DFT results

## PS3Zn (C2/m)
HSE06+D3(BJ) results
average volume per atom: 18.9 A^3/atom

## ordered Ba0.25Sr0.75NiSi (I4mm), +2.25% biaxial strain in the (100) plane
rev-vdW-DF2 results
average volume per atom: 24.4 A^3/atom

## Al5Si (P-62m)
GGA-PBEsol results
density of electronic states g(E) within roughly 0.2 eV on either side of the Fermi level: 0.458 states/eV per atom
ħω_p (directional average): 11.62 eV
intraband plasma energy for polarisation parallel to the basal plane: 11.54 eV
direction-averaged ρλ: 5.282 10⁻¹⁶ Ω m²
basal-plane resistivity scaling figure of merit (ρ0λ): 5.370 10⁻¹⁶ Ω m²

## Sr4SiGeO8 (F222)
HSE results
shear modulus (VRH average): 33.43 GPa
Young's modulus (Voigt–Reuss–Hill average): 88.90 GPa
highest phonon frequency at q = 0 for the cell used in the calculation: 889.0 1/cm
Sr2GeO4–Sr2SiO4 mixing energy (Fddd endmembers as reference): 3.278 meV/atom
polycrystalline Poisson's ratio ν (Hill average): 0.330
vL (polycrystal): 5.467 km s⁻¹

## Cd2S2SeZn (P1)
HSE results
theoretical min. direct gap: 1.596 eV

## NbW (Cmmm), at 10 GPa
vdW-DF-cx results
average volume per atom: 15.9 A^3/atom

## 2H-copper aluminum oxide, -3% uniaxial strain along [1-100]
DD-RSH-CAM results
theoretical min. direct gap: 4.979 eV

## ordered Cd0.5Hg0.5Se0.5Te0.5 (R3m), +3% biaxial strain in the (0001) plane
GGA-PBEsol results
elastic strain energy: 13.10 meV/atom
direction-averaged in-plane stress σip (positive for tension): 2.181 GPa